Calculated properties

Compound	Space group	Method	Result
C4H2Cl2O3	P-1	r2SCAN+rVV10	distance to the next valence band 0.00 eV
Mg5AlSn4	P4/mmm	r²SCAN	permittivity at 633 nm (ε1) -14; permittivity at 633 nm (ε2) 34
tetragonal Ga$_3$LaSc$_2$	P4/mmm, No. 123	r²SCAN	bulk modulus 73 GPa
orthorhombic BIrLa	Cmce, No. 64	r²SCAN	interband ε2 (0.5 eV) 75; interband ε2 (0.75 eV) 36; interband ε2 (1 eV) 21; interband ε2 (1.25 eV) 16; interband ε2 (1.5 eV) 15; interband ε2 (2 eV) 14
SrCu4Ga4	I4/m	r²SCAN	volume 17.6 Å³/atom
orthorhombic ferric metaphosphate	P2$_1$2$_1$2$_1$, No. 19	r2SCAN+U	mean Bader charge (Fe) 2.11 e; mean Bader charge (P) 3.89 e; mean Bader charge (O) -1.53 e
tetragonal CuLa$_2$Pd$_4$Si$_3$	P$\bar{4}$m2, No. 115	r²SCAN	interband ε2 (3 eV) 8.0; interband ε2 (5 eV) 7.3
monoclinic AlBa$_2$Sn$_3$	Cm, No. 8	r²SCAN	electrons per atom (filled shells, Ba 5p) 6.0; band centre from the Fermi level (filled shells, Ba 5p) -14.02 eV; electrons per atom (filled shells, Al 3p) 2.5; band centre from the Fermi level (filled shells, Al 3p) -2.53 eV; electrons per atom (filled shells, Sn 5s) 1.5; band centre from the Fermi level (filled shells, Sn 5s) -7.51 eV
ThSbTe	P4/nmm	r2SCAN+rVV10	states at the Fermi level per eV per atom of its element (Th 6d) 0.45; states at the Fermi level per eV per atom of its element (Th 5f) 0.41; states at the Fermi level per eV per atom of its element (Sb 5s) 0.028; states at the Fermi level per eV per atom of its element (Sb 5p) 0.21; states at the Fermi level per eV per atom of its element (Te 5s) 0.007; states at the Fermi level per eV per atom of its element (Te 5p) 0.044
monoclinic Bi$_3$LaSe$_6$	P2$_1$/m, No. 11	r2SCAN+rVV10	energy above hull 3 meV/atom; cohesive energy 3.72 eV/atom; density 7.04 g/cm³; formation energy with spin-orbit coupling -0.835 eV/atom
monoclinic HfNbTi	C2/m, No. 12	r²SCAN	nearest neighbours (Ti–Nb) 2.66 Å; nearest neighbours (Hf–Nb) 2.93 Å
hexagonal Mn$_3$Ni	P6$_3$/mmc, No. 194	r²SCAN	net magnetic moment 0.89 μB/atom